crystal & symmetry & case & theory & remark & result \\
\hline
MgGa$_{3}$O & Pm$\bar{3}$m, cubic & - & DFT-HSE06 & - & lowest ω$_{opt}$(Γ) (< 0 if imaginary) -251.8 1/cm \\
ordered Cd$_{0.75}$Zn$_{0.25}$S$_{0.75}$Te$_{0.25}$ & Pm, monoclinic & - & DFT-PBEsol & - & lowest ω$_{opt}$(Γ) (< 0 if imaginary) 40.81 1/cm \\
Pt$_{3}$Rh & Pm$\bar{3}$m, cubic & P = 6 GPa & DFT-PBEsol & - & lowest ω$_{opt}$(Γ) (< 0 if imaginary) 138.6 1/cm \\
CeScSi & I4/mmm, tetragonal & -3% biaxial (001) strain at constant perpendicular cell length & DFT-PBEsol & - & lowest ω$_{opt}$(Γ) (< 0 if imaginary) 56.34 1/cm \\
MoAl & Fd$\bar{3}$m, cubic & - & DFT-r2SCAN & - & lowest ω$_{opt}$(Γ) (< 0 if imaginary) 195.0 1/cm; electron MFP at room temperature 12.62 nm \\
CuGa$_{3}$P$_{2}$Te$_{2}$ & P$\bar{4}$m2, tetragonal & in the unit cell of CuGa$_{3}$P$_{2}$Se$_{2}$ & DFT-PBEsol & - & lowest ω$_{opt}$(Γ) (< 0 if imaginary) 22.02 1/cm \\
WAu & Cmme & on the lattice of NbAu & PET-MAD-S 1.6 (machine-learned potential) & - & lowest ω$_{opt}$(Γ) (< 0 if imaginary) -60.01 1/cm \\
LiAgGa2Te4 & I-42m & - & DFT-PBEsol & - & lowest ω$_{opt}$(Γ) (< 0 if imaginary) 40.18 1/cm \\
SbSeBr (antimony selenide bromide) & P2$_{1}$/m, monoclinic & - & HSE06+D3 & - & lowest ω$_{opt}$(Γ) (< 0 if imaginary) 25.38 1/cm \\
MnIr$_{8}$ & I4/mmm, tetragonal & - & DFT-r2SCAN & - & lowest ω$_{opt}$(Γ) (< 0 if imaginary) 120.8 1/cm \\
Cd4Hg2S4TeSe & P1 & +4.5% biaxial strain in the (001) plane, other dimensions held & MACE-MPA-0 (machine-learned potential) & - & lowest ω$_{opt}$(Γ) (< 0 if imaginary) 18.00 1/cm \\
1T-hafnium(IV) selenide & - & - & r2SCAN+D3(BJ) & - & lowest ω$_{opt}$(Γ) (< 0 if imaginary) 106.3 1/cm; mean phonon thermal conductivity κ$_{ph}$ at a temperature of 300 K 8.413 W/mK; κ$_{L}$ perpendicular to c at room temperature 11.58 W/mK; lattice thermal conductivity κ$_{L}$ along c at room temperature 2.082 W/mK; direction-averaged lattice contribution to the thermal conductivity at room temperature with every element isotopically pure 8.502 W/mK \\
Rb$_{2}$SnF$_{2}$Cl$_{4}$ & C2/m, monoclinic & - & DFT-r2SCAN & - & lowest ω$_{opt}$(Γ) (< 0 if imaginary) -41.27 1/cm \\
KAgO$_{2}$ & Pmmm, orthorhombic & - & vdW-DF-C09 & - & lowest ω$_{opt}$(Γ) (< 0 if imaginary) 105.6 1/cm \\
Y$_{6}$InBiO$_{2}$ & Fm$\bar{3}$m, cubic & - & DFT-r2SCAN & - & lowest ω$_{opt}$(Γ) (< 0 if imaginary) 64.08 1/cm \\
Be$_{2}$PAt & I$\bar{4}$2d, tetragonal & - & PET-MAD-S 1.6+D3(BJ) (machine-learned potential) & - & lowest ω$_{opt}$(Γ) (< 0 if imaginary) 80.10 1/cm \\
CaAg$_{3}$Zn$_{2}$ & Cmmm, orthorhombic & - & PET-OMAD-S (machine-learned potential) & - & lowest ω$_{opt}$(Γ) (< 0 if imaginary) 59.25 1/cm \\
Cu2ZnSiS2Te2 & C2 & - & DFT-HSE06 & - & lowest ω$_{opt}$(Γ) (< 0 if imaginary) 66.50 1/cm \\
beta-cristobalite silicon(IV) oxide & I$\bar{4}$2d, tetragonal & shear strain of +3% between the [110] and [001] directions & DFT-r2SCAN & - & lowest ω$_{opt}$(Γ) (< 0 if imaginary) 132.7 1/cm \\
gray elemental selenium & - & - & r2SCAN+D3(BJ) & doubtful: it relaxed to a cell whose proportions differ from the given one's by over 8% & lowest ω$_{opt}$(Γ) (< 0 if imaginary) 106.5 1/cm \\
ordered Ti$_{0.5}$Zr$_{0.5}$SnAs & P4mm, tetragonal & in the unit cell of TiZrSn$_{2}$Sb$_{2}$ & DFT-PBEsol & - & lowest ω$_{opt}$(Γ) (< 0 if imaginary) -40.79 1/cm \\
ordered Mg$_{0.5}$Cd$_{0.5}$S$_{0.5}$Se$_{0.5}$ & P4/mmm, tetragonal & - & WC & - & lowest ω$_{opt}$(Γ) (< 0 if imaginary) 53.09 1/cm \\
Nb4Ni4SiGe3 & I4mm & -0.75% uniaxial strain along [110] & DFT-PBEsol & - & lowest ω$_{opt}$(Γ) (< 0 if imaginary) 109.8 1/cm \\
ordered Mg$_{0.25}$Hg$_{0.75}$Se$_{0.25}$S$_{0.25}$Te$_{0.5}$ & Pm, monoclinic & - & DFT-r2SCAN & - & lowest ω$_{opt}$(Γ) (< 0 if imaginary) 13.02 1/cm \\
ordered SrAgP$_{0.5}$As$_{0.5}$ & P$\bar{6}$m2, hexagonal & P = 2 GPa & PET-MAD-S 1.6+D3(BJ) (machine-learned potential) & - & lowest ω$_{opt}$(Γ) (< 0 if imaginary) 62.34 1/cm \\
SrAg$_{2}$S$_{2}$ & P$\bar{3}$m1, trigonal & - & DFT-PBEsol & - & lowest ω$_{opt}$(Γ) (< 0 if imaginary) 63.90 1/cm \\
AlBN$_{2}$ & Pm, monoclinic & - & r2SCAN+rVV10 & - & lowest ω$_{opt}$(Γ) (< 0 if imaginary) 285.2 1/cm; mean phonon thermal conductivity κ$_{ph}$ at a temperature of 300 K 73.44 W/mK; direction-averaged lattice contribution to the thermal conductivity at room temperature with every element isotopically pure 74.32 W/mK \\
Cs2BaPtO4 & I-4m2 & - & DFT-PBEsol & - & lowest ω$_{opt}$(Γ) (< 0 if imaginary) -65.63 1/cm \\
ordered Zr$_{0.5}$Ti$_{0.5}$NiGe$_{2}$ & P4mm, tetragonal & P = 20 GPa & DFT-r2SCAN & - & lowest ω$_{opt}$(Γ) (< 0 if imaginary) 118.4 1/cm \\
Ge$_{2}$C & I$\bar{4}$m2, tetragonal & - & DFT-PBEsol & - & lowest ω$_{opt}$(Γ) (< 0 if imaginary) 86.62 1/cm \\
HgSiF$_{6}$ (mercuric silicofluoride) & R$\bar{3}$, rhombohedral & in the unit cell of HgGeF$_{6}$ & PET-MAD-S 1.6 (machine-learned potential) & - & lowest ω$_{opt}$(Γ) (< 0 if imaginary) 89.03 1/cm \\
AgAlSiSe$_{4}$ & I$\bar{4}$, tetragonal & - & DFT-PBEsol & - & lowest ω$_{opt}$(Γ) (< 0 if imaginary) 51.54 1/cm \\